First-principles data

Formula	Space group	Theory	Volume [Å³ per atom]
orthorhombic GaGe$_2$Ir	Cmcm	r2SCAN+SOC	16.5
monoclinic AgAlCo$_6$Cu$_6$	Pm	PBEsol	11.6
trigonal SZr$_2$	P$\bar{3}$m1	N12	19.6
LaIrAl3	I4mm	MACE-MPA-0 (machine-learned potential)	20.4
triclinic CaGe$_4$O$_{10}$Sr	P1	LDA	11.4
tetragonal As$_4$Pd$_4$Zr$_3$	I$\bar{4}$2m	PET-MAD-S 1.6 (machine-learned potential)	19.7
monoclinic Ca$_4$MgO$_6$Sr	C2/m	PBEsol	13.5
trigonal NO$_2$Tl	P3$_1$21	MACE-MPA-0 (machine-learned potential)	18.0
tetragonal Al$_3$CuRu	I4mm	MACE-MPA-0 (machine-learned potential)	13.6
monoclinic BaCo$_4$O$_6$Sr	C2/m	MACE-MPA-0 (machine-learned potential)	15.3
Mg2InN	R-3m	r²SCAN	16.9
tetragonal CaMg$_3$Sr$_2$	P4/mmm	MACE-MPA-0 (machine-learned potential)	34.7
hexagonal As$_3$BrCa$_2$O$_{12}$Pb$_3$	P6$_3$/m	r²SCAN	15.6
hexagonal PdSiTi	P$\bar{6}$2m	mBEEF	14.5
Nb2Fe	I4/mcm	PBEsol	15.2
hexagonal AgF$_4$K$_3$	P6$_3$/mmc	HSE06	18.2
trigonal AsGa$_6$P$_5$	P31m	HSE06	20.8
monoclinic Mo$_3$S$_{10}$TaW	Cm	r2SCAN+D3(BJ)	18.0
tetragonal CaGeMg	P4/nmm	PBEsol	23.2
hexagonal AsFrSn	P6$_3$mc	PET-MAD-S 1.6+D3(BJ) (machine-learned potential)	36.7
monoclinic C$_5$Mo$_2$Ti$_3$	C2/m	WC	10.0
La2PtSi2	C2/m	SevenNet-0 (machine-learned potential)	23.8
orthorhombic HgPbSe$_4$Sn$_2$	Cccm	PBEsol	25.9
Pt2Au	I4/mmm	r²SCAN	16.0